DFT results

crystal & symmetry & method & remark & elastic stiffness constant C$_{11}$ [GPa] & elastic stiffness constant C$_{12}$ [GPa] & elastic stiffness constant C$_{13}$ [GPa] & elastic stiffness constant C$_{33}$ [GPa] & elastic stiffness constant C$_{44}$ [GPa] & elastic stiffness constant C$_{66}$ [GPa] & lab value \\
\hline
In (indium) & I4/mmm & HSEsol & from a calculation that gave no moduli & 55.7 & 36.0 & 47.8 & 44.8 & 6.5 & 3.2 & C11 = 45.3 GPa (tetragonal, single crystal), C12 = 40.1 GPa (body-centered tetragonal, single crystal, 298 K, adiabatic), C13 = 40.5 GPa (single crystal, 293 K), C33 = 44.4 GPa (single crystal, 293 K), C44 = 6.51 GPa (single crystal, 300 K), C66 = 12.2 GPa (single crystal, 293 K) \\
B4C & Cm & revTPSS & in the model cell's axes, which needn't be the real crystal's & 501 & 106 & 95.1 & 558 & 200 & 187 & - \\
KCN (potassium cyanide) & Pmmn & revTPSS & in the model cell's axes, which needn't be the real crystal's & 24.8 & 3.9 & 15.7 & 35.6 & 1.8 & 4.6 & - \\